Q: What does r²SCAN+rVV10//rev-vdW-DF2 give for the reaction Mo((CH3)3CN)2Cl2* + Al(CH3)2* → Mo((CH3)3CN)2Cl* + Al(CH3)2Cl* on Mo(110) (remark: this method puts whole depositions too far uphill)?
A: The reaction energy for separately adsorbed reactants and products is 0.23 eV.

Q: What does ωB97M-V/C-PCM//B3LYP-D4 give for the aqueous cleavage of the Ge-N bond of Ge(OH)3-NH2 (a cluster model of the oxidised surface of a nitride of Ge) by HF (3 further explicit waters, etchant at 1 mol/L, associative path) (remark: this method missed its lab check; a structure keeps a stray imaginary mode)?
A: The Gibbs free energy of TS2 (Ge–N bond cleavage) relative to the separated reactants at 25 °C is -10.1 kJ/mol.

Task: estimate the PBE0-D3(BJ)//ωB97X-D3(BJ) result for the gas-phase dissociative electron attachment e⁻ + CrO2HEt → CrO2Et + H⁻ (remark: not checked against measurements; the double hybrid and the other functionals disagree).
Answer: thermochemical threshold Eth(0 K) 1.44 eV

Q: What does PBEsol give for the band of the Al-O stretch of OH bonded to two Al (mixed with the motion of the slab's own bonds; one mode per cell) at the reacting site after the step O-HfCl3* + H2O → O-HfCl2(OH)* + HCl (earlier: HfCl4 binds at O-H and loses Cl as HCl) on hydroxylated α-Al2O3(0001) slab bearing 15.3 bridging OH per square nanometer of surface (1.4 nm² supercell) (remark: the product may have lower forms)?
A: The average length of the stretching bonds is 1.809 Å.

Q: What does r2SCAN give for an O atom (bonded to 1 Ga and 2 Zn; 2.64 Å from the defect) at an O vacancy (charge 0; the missing O was bonded to 2 Ga and 1 Zn; nearest metals Ga at 1.4 Å, Zn at 1.8 Å, Ga at 2.1 Å, Ga at 3.3 Å and Zn at 3.3 Å) in non-crystalline Ga-Zn oxide of metal composition Ga:Zn = 1:1 (remark: not checked against measurements; a learned potential made the glass; with the core hole its sign may differ)?
A: The initial-state oxygen 1s core-electron binding energy minus its mean value in the film without defects is -0.24 eV and the initial-state O 1s core-level binding energy shift relative to the same atom in the defect-free structure is 0.04 eV.

Q: What does HSE06 on r²SCAN geometries give for a Zn atom (bonded to 5 O; 3.77 Å from the defect) at interstitial H (charge +1; as a hydroxyl; nearest metals In at 2.6 Å, In at 2.7 Å, Ga at 3.0 Å, Ga at 3.0 Å and Zn at 3.4 Å) in amorphous InGaZnO4 (remark: such values missed their lab check; a learned potential made the glass; the sign means little, as η is near 1)?
A: The electric quadrupole interaction constant C_Q(⁶⁷Zn) is 28.6 MHz.

Q: What does scalar-relativistic r²SCAN give for an isolated pair of neutral F and Zn atoms (lowest electronic state found, positive if the Zn end is positive)?
A: The net electric dipole at a pair distance of 0.15 Å is -3.78 D, the net electric dipole at a pair distance of 0.2 Å is -3.07 D, the net electric dipole at a pair distance of 0.25 Å is -2.37 D, the net electric dipole at a pair distance of 0.3 Å is 1.39 D, the net electric dipole at a pair distance of 0.35 Å is 1.15 D and the net electric dipole at a pair distance of 0.4 Å is 1.64 D.

Task: estimate the LAK with a full core hole on r²SCAN geometries result for an O atom (of a hydroxyl; neighbours Ga at 1.93 Å (which has 4 O), In at 2.28 Å (6 O); H at 1.010 Å; 1.01 Å from the defect) at interstitial H (charge +1; as a hydroxyl; nearest metals Ga at 2.4 Å, In at 2.7 Å, Ga at 2.8 Å, In at 2.8 Å and In at 2.8 Å) in amorphous phase of In-Ga-Zn-O with 4:2:3 cation stoichiometry (broadening width 1 eV, energies corrected to reproduce the experimental peak in ZnO) (remark: such values missed their lab check; a learned potential made the glass).
Answer: O K-edge absorption threshold (taken at a cross-section of 0.25 Mb) 533.32 eV, E_centroid (O K-edge XAS, 528–548 eV) 539.29 eV, O K-edge XANES peak energy (peak 1 of 2) 534.8 eV and position of the 2nd of 2 oxygen K-edge absorption peaks 539.1 eV

Q: What does LAK + Landauer transport give for the CsCl-type NiAl(110) / 6.9 Si atoms per nm² / CsCl-type NiAl(110) junction (listed from the bottom up, close-packed rows parallel) (remark: the same calculation in r2SCAN missed its lab check on sharp joins of pure metals; an idealized interface; a lower structure may exist)?
A: The specific resistance (resistance × area) is 0.677 fΩ m², the average electron reflection coefficient is 40.9 % and the area-normalized Landauer conductance is 0.6051 ×10¹⁵ S/m².

Task: estimate the r²SCAN+rVV10 result for the reaction Si-O + H2O → Si-OH + H-O of one molecule with one Si-O bond in densified a-SiO2 (for one representative 1.61 Å Si–O bond, attacked Si coordinated by 4 O, leaving O by 2 Si, Si–O–Si angle 143°) (remark: barely checked against measurements; the glass is a bond-switching model; other bonds change too; probably about 0.2 eV too low, to judge by coupled cluster on molecules; includes the molecule's move from another atom, where it may react more easily).
Answer: ΔE‡ relative to the molecule's lowest minimum beside the bond 1.24 eV

Q: What does HISS give for Ir at an interstitial site in Si (silicon) (total magnetization (μB): 0 for q = +1, 1 for q = 0) (remark: the spin is unsure; such values missed their lab check)?
A: The Franck–Condon shift dFC in charge state +1, from the geometry of charge state 0 is 0.14 eV, the Huang–Rhys factor S for relaxation in charge state +1 from the geometry of charge state 0 is 8.1, the effective phonon energy ħΩ in charge state +1, along the +1/0 configuration coordinate is 17 meV, the Franck–Condon shift dFC in charge state 0, from the geometry of charge state +1 is 0.13 eV, the Huang–Rhys factor S for relaxation in charge state 0 from the geometry of charge state +1 is 9.0 and the effective phonon energy ħΩ in charge state 0, along the +1/0 configuration coordinate is 14 meV.

Task: estimate the HSE06 ΔSCF on r²SCAN+rVV10 geometries result for a Ru atom (in C7H9Ru; bonded to 5 C, and to 3 O and Hf of the surface) of the adsorbed product of the step O-H* + Ru(EtCp)(dmpd) → O-Ru(EtCp)* + Hdmpd (dmpd = 2,4-dimethylpentadienyl) on hydroxylated monoclinic HfO2(-111) surface (2.3 terminal OH/nm², 2.3 bridging OH/nm²) (at a coverage of 0.76/nm²) (remark: its lab check passed, but had no case like this; its calibration, in a metal, may not carry over; the product may have lower forms; less sure for a transition metal in a compound).
Answer: Ru 3d5/2 XPS binding energy referred to the vacuum level of the surface before adsorption and calibrated to a single measured peak 285.92 eV

Task: estimate the LAK on r²SCAN geometries result for an O atom (bonded to 1 In and 3 Zn; 3.17 Å from the defect) at an O vacancy (charge 0; the missing O was bonded to 2 In and 2 Zn; nearest metals Zn at 1.6 Å, In at 2.0 Å, Zn at 2.1 Å, In at 2.3 Å and Zn at 3.4 Å) in non-crystalline In-Zn oxide of metal composition In:Zn = 1:1 (remark: such values missed their lab check; a learned potential made the glass; it may ionize in a larger cell).
Answer: electric quadrupole coupling constant C_Q of the O-17 nucleus -1.68 MHz

Task: estimate the r²SCAN+rVV10 result for the reaction N-H* + Hf(NMe2)4 → N-Hf(NMe2)3* + HNMe2 (Hf(NMe2)4 = tetrakis(dimethylamido)hafnium) on (111)-oriented TiN terminated by a full monolayer of NH instead of the next plane of nitrogen (0.93 nm² surface unit cell) (remark: crowded by its periodic images).
Answer: q_Bader of the reacting Hf atom at the transition state 2.46 e

Task: estimate the ωB97M-V//ωB97X-D3(BJ) result for the gas-phase ligand exchange Ir(acac)(CO)2 + AlH3 → IrH(CO)2 + AlH2(acac) (acac: acetylacetonate) (remark: not checked against measurements).
Answer: enthalpy of reaction at 298 K -73.0 kJ/mol, molar Gibbs energy change on reaction at 100 °C and a pressure of 1 bar -88.7 kJ/mol, molar Gibbs energy change on reaction at 200 °C and a pressure of 1 bar -93.3 kJ/mol, molar Gibbs energy change on reaction at 300 °C and a pressure of 1 bar -98.1 kJ/mol and molar Gibbs energy change on reaction at 400 °C and a pressure of 1 bar -103.0 kJ/mol

Task: estimate the scalar-relativistic r²SCAN result for the isolated neutral Rb–Pb diatomic system (lowest-lying state found, rV(r)/(Z_1Z_2) in atomic units) (remark: not checked against measurements; lacks spin-orbit coupling, which matters here).
Answer: Coulomb screening factor for atoms 1.1 Å apart 0.00462, Coulomb screening factor for atoms 1.2 Å apart 0.00340, Coulomb screening factor for atoms 1.3 Å apart 0.00253, Coulomb screening factor for atoms 1.4 Å apart 0.00189, Coulomb screening factor for atoms 1.5 Å apart 0.00142 and Coulomb screening factor for atoms 1.6 Å apart 0.00107

Q: What does rev-vdW-DF2//r²SCAN+rVV10 give for the reaction N-H* + Hf(NMe2)4 → N-Hf(NMe2)3* + HNMe2 (Hf(NMe2)4 = tetrakis(dimethylamido)hafnium) on amorphous Si2N2O surface terminated with 1.7 NH2, 3.4 OH and 3.4 NH groups per nm² (1.18 nm² surface unit cell) (remark: r2SCAN+rVV10 missed its lab check on barriers; crowded by its periodic images; its edge-sharing tetrahedra may be unusually reactive; one patch of a glass that a learned potential made; the adsorbed molecule has a nearly broken bond; the saddle may be that of another motion; the slab has a lower form)?
A: The Ea from the adsorbed state is 0.26 eV.

Task: estimate the B2GP-PLYP-D3(BJ)//ωB97X-D3(BJ) result for the gas-phase dissociative electron attachment e⁻ + WF5(NEt2) → WF5⁻ + NEt2 (remark: not checked against measurements).
Answer: thermochemical threshold Eth(0 K) 1.12 eV

Task: estimate the LAK result for ReHfSi in P-62m, no. 189 (at the r2SCAN equilibrium geometry).
Answer: average Fermi velocity 4.23 ×10⁵ m/s

Task: estimate the vdW-DF2 result for Ti(OMe)4 adsorbed on bare Rh(111) (coverage 1.01 per nm², intact) (remark: the same calculation in r2SCAN+rVV10 missed its lab check; counts from the monomer, though the vapour can be largely dimers).
Answer: adsorption energy, defined as E(adsorbate/surface) − E(surface) − E(free adsorbate) -1.17 eV

Q: What does r2SCAN give for an O atom (bonded to 4 Zn; 3.48 Å from the defect) at an O vacancy (charge 0; the missing O was bonded to 1 Ga and 2 Zn; nearest metals Zn at 1.5 Å, Ga at 1.6 Å, Zn at 1.8 Å, Zn at 3.4 Å and In at 3.6 Å) in amorphous phase of In-Ga-Zn-O with 1:1:4 cation stoichiometry (remark: such values missed their lab check; a learned potential made the glass; the sign means little, as η is near 1)?
A: The electric quadrupole coupling constant C_Q of the O-17 nucleus is -2.53 MHz and the ηQ is 0.96.

Q: What does rev-vdW-DF2 give for the reaction H2* → 2 H* on Ru(0001) precovered with 1.3 dmbd per nm² (1.59 nm² cell, dmbd: 2,3-dimethylbutadiene) (remark: not checked against measurements)?
A: The reaction energy for separately adsorbed reactants and products is -0.73 eV.

Task: estimate the r2SCAN result for Ga-doped polar orthorhombic ZrO2 (Pca2₁) with Ga on 6.25% of cation sites and charge-compensating vacancies on 1.56% of O sites ((001) film, -3% biaxial strain, Zr30Ga2O63 SQS cell, single domain, axis 1 = long axis, axis 3 ∥ P (fluorite reference)) (remark: not checked against measurements; functionals disagree widely).
Answer: piezoelectric coefficient e33 0.16 C m⁻²

Q: What does r2SCAN give for Si substituting for Rh at the Σ3 (112)[1-10] symmetric tilt grain boundary in CsCl-type RhAl (substituting on the most open Rh site, one solute atom per 0.87 nm²) (remark: not checked against measurements)?
A: The segregation energy E_seg (zero: solute substituting in bulk RhAl, negative: bound) is -0.57 eV.

Q: What does scalar-relativistic r²SCAN give for the isolated neutral Ni–Rh diatomic system (in the lowest electronic state located)?
A: The E(next) − E(lowest) for the electron configurations found at R = 1.6 Å is 0.35 eV, the E(next) − E(lowest) for the electron configurations found at R = 1.8 Å is 0.27 eV and the E(next) − E(lowest) for the electron configurations found at R = 2 Å is 0.02 eV.

Task: estimate the B2GP-PLYP-D3(BJ)//ωB97X-D3(BJ) result for the AsHBr + H⁺ + 2e⁻ channel in the electron ionization of gas-phase AsH2Br (remark: not checked against measurements).
Answer: thermochemical threshold Eth(0 K) 16.42 eV

Q: What does r²SCAN with HSE06 band edges give for Fe incorporated on the Si sublattice in zincblende GeSi (remark: less sure for a partly filled d or f shell; a charge may not be stable; this method missed its lab check)?
A: The (1-/2-) double acceptor level above the valence band is 0.95 eV and the (1-/2-) double acceptor level below the conduction band is 0.15 eV.

Q: What does DD-RSH-CAM give for a Br substitutional in Ge (germanium) (remark: a charge may not be stable; a further charge may be stable; this method missed its lab check)?
A: The minimum stable charge state is -1 e.

Task: estimate the r²SCAN+rVV10 result for the etch reaction Ni(s) + 2 PF3(g) → Ni(PF3)2(g) of bulk Ni in Fm-3m.
Answer: overall reaction energy, normalized per atom removed 1.09 eV

Task: estimate the RPBE//rev-vdW-DF2 result for MoOCl4* + SiI3* -> MoOCl3* + SiClI3* on Si-terminated tetragonal MoSi2 (112) (remark: this method puts whole depositions too far uphill; the surface itself rearranges; an adsorbate has partly split).
Answer: reaction energy for separately adsorbed reactants and products -0.52 eV

Q: What does RPBE//r²SCAN+rVV10 give for the reaction AlMe2(OiPr) → AlMe(OiPr)* + Me* (AlMe2(OiPr) = isopropoxodimethylaluminium) on bare W(110) (1.13 nm² cell) (remark: r2SCAN+rVV10 missed its lab check on barriers; an unconfirmed saddle)?
A: The Ea from the adsorbed state is 0.05 eV and the apparent barrier (transition state vs. separated reactants) is -1.00 eV.

Task: estimate the HSE06 result for Mg-Ge co-doped wurtzite GaN with 8.33% Mg and 8.33% Ge on the cation sites (stress-free, Ga40Mg4Ge4N48 SQS supercell, one configuration, monodomain) (remark: the same calculation in r2SCAN+rVV10 missed its lab check).
Answer: d33 2.9 pm/V, d31 -1.4 pm/V, d15 -3.1 pm/V and film piezoelectric modulus d33,f under substrate clamping, along c 2.12 pm/V